{"compound": "a-SiO₂ slab with 4.1 surface OH per nm²", "system": "reaction OH* + PhSH → SPh* + H2O (PhSH = benzenethiol), 1.45 nm² periodic slab, gas held at 10 Pa", "method": "transition-state theory on r2SCAN+rVV10", "remark": "not checked against measurements; one patch of a glass that a learned potential made; the slab has a lower form", "−kB d ln k_des/d(1/T) of the gaseous product at 250 °C [eV]": 0.21, "lg(A/s⁻¹), desorption of the gaseous product, T = 250 °C": 14.5, "log10 k in s⁻¹ for the product desorption step at 250 °C": 12.4}
{"compound": "an isolated pair of neutral Ru and Sb atoms", "system": "lowest electronic state found", "method": "scalar-relativistic r2SCAN", "HOMO level at 0.35 Å separation [eV]": -4.60, "HOMO level at 0.4 Å separation [eV]": -4.78, "HOMO level at 0.45 Å separation [eV]": -4.16, "HOMO level at 0.5 Å separation [eV]": -3.84, "HOMO level at 0.6 Å separation [eV]": -3.76, "HOMO level at 0.7 Å separation [eV]": -2.22}
{"compound": "non-crystalline In-Zn oxide of metal composition In:Zn = 1:3", "system": "O atom (bonded to 4 Zn; 3.35 Å from the defect) at an O vacancy holding one H (charge +1; as H on metal; the missing O was bonded to 1 In and 3 Zn; nearest metals Zn at 1.7 Å, In at 2.1 Å, Zn at 2.2 Å, Zn at 2.5 Å and Zn at 3.1 Å)", "method": "r2SCAN", "remark": "such values missed their lab check; a learned potential made the glass", "electric quadrupole coupling constant C_Q of the O-17 nucleus [MHz]": -2.22, "quadrupolar asymmetry parameter ηQ": 0.35}
{"compound": "HfO₂:Mg (Pca2₁, 3.12% cation-site substitution, 1.56% of O sites vacant for charge balance)", "system": "(001) film, 0% biaxial strain, one Hf₃₁MgO₆₃ SQS", "method": "r2SCAN+rVV10", "average effective coordination number of Mg": 5.6, "mean bond distance of Mg to its bonded neighbours [Å]": 2.106, "average effective coordination number of Hf": 6.7, "mean bond distance of Hf to its bonded neighbours [Å]": 2.128, "average effective coordination number of O": 3.4, "mean bond distance of O to its bonded neighbours [Å]": 2.127}
{"compound": "gas-phase reaction Sb(nPr)3 → Sb(nPr)2 + nPr", "method": "ωB97M(2)//PBE0-D3(BJ)", "bond dissociation enthalpy (BDE) at 298 K [kJ mol⁻¹]": 245.3}
{"compound": "bare NiAl(110) surface", "system": "etch step HCl(g) → Cl (on 1 Al and 2 Ni) + H (on 1 Al and 1 Ni) (HCl breaking its H-Cl bond), 0.92 nm² supercell", "method": "RPBE//r2SCAN+rVV10", "remark": "not checked against measurements", "initial-state adsorption energy E_ads (negative values indicate binding) [eV]": 0.00, "energy of reaction, separated reactants to product [eV]": -0.52}
{"compound": "gas-phase dissociative electron attachment e⁻ + GeH3(tBu) → GeH2(tBu) + H⁻", "method": "PBE0-D3(BJ)//ωB97X-D3(BJ)", "remark": "not checked against measurements", "thermochemical threshold Eth(0 K) [eV]": 2.87}
{"compound": "decomposition of surface-bound SiH₃SiH₂SiH₂ to surface-bound SiH₃SiH₂ and SiH₂ on silicon-terminated NbSi₂(10-12)", "method": "RPBE//rev-vdW-DF2", "activation energy (Ea) relative to the adsorbed reactant state [eV]": 0.26}
{"compound": "gaseous Ir(EtCp)", "method": "ωB97M-V//ωB97X-D3(BJ)", "ground-state spin degeneracy 2S+1": 3}
{"compound": "cobalt disilicide", "space_group": "Fm-3m", "system": "diffusion of interstitial Ag", "method": "optB86b-vdW on r2SCAN geometries", "remark": "not checked against measurements", "ΔE (true interstitial − most stable form, on a host atom's site) [eV]": 0.51}
{"compound": "indium gallium zinc oxide", "space_group": "P2/m", "system": "O-O pair (Oᵢ–Oᵢ), Ga/Zn row ordering, q = -2, O site with 2 Ga neighbors at 1.89–1.90 Å and 2 Zn neighbors at 1.99–2.34 Å", "method": "r2SCAN", "Bader charge of one O atom 1.3 Å from the defect center (lower value of the 2 types at that distance) [e]": -1.30, "Bader charge of one O atom 1.3 Å from the defect center (higher value of the 2 types at that distance) [e]": -0.73, "q_Bader(Ga) for one atom 1.3 Å from the defect center [e]": 1.93, "q_Bader(O) for one atom 1.7 Å from the defect center [e]": -0.72, "q_Bader(Ga) for one atom 2.0 Å from the defect center [e]": 1.96, "q_Bader(O) for one atom 2.6 Å from the defect center [e]": -1.29}
{"compound": "Zr(NMe2)4 adsorbed on bare C54-TiSi2(001)", "system": "coverage 0.64 per nm², intact", "method": "rev-vdW-DF2", "remark": "the thin slab distorts; the surface is metastable, as it has a lower form; a bond of the surface opens", "shortest bond from adsorbate Zr to surface Si [Å]": 2.70}
{"compound": "Mg and Zr co-doped wurtzite AlN (8.33% and 8.33% of cation sites, respectively)", "system": "(0001) film, -2% biaxial strain, one Al₄₀Mg₄Zr₄N₄₈ SQS", "method": "r2SCAN+rVV10", "remark": "this method missed its lab check", "ε∞ perpendicular to c": 4.55, "out-of-plane optical dielectric constant (parallel to c)": 4.81}
{"compound": "SiO₂/4H-SiC(11-20)", "system": "added F atom (bonded to 1 Si at 1.59 Å; 0.5 Å into the amorphous SiO2 from the interface) at a Si dangling bond (backed by three C) with added F (charge 0; 0.2 Å into the 4H-SiC from the interface) in a stack", "method": "PBEsol ΔSCF on HSE06 geometries", "remark": "atoms' shifts narrowly missed their lab check; one small model of the interface", "binding energy of the fluorine 1s core level from the top of the 4H-SiC valence band, calibrated using one experimental line [eV]": 684.66}
{"compound": "w-AlN with 12.5% of the cation sites occupied by Mg and 12.5% by Hf (dopants filling adjacent c-planes in sequence)", "system": "fully relaxed Al₃₆Mg₆Hf₆N₄₈ supercell", "method": "LDA", "longitudinal wave velocity along the c axis at constant electric displacement [km/s]": 8.59}
{"compound": "gas-phase reaction V(SiMe3)Cl3 → VCl3 + SiMe3", "method": "PBE0-D3(BJ)", "remark": "not checked against measurements", "bond dissociation enthalpy (BDE) at 298 K [kJ mol⁻¹]": 156.4, "ΔS_rxn at 298 K and 1 bar [J/(mol K)]": 171}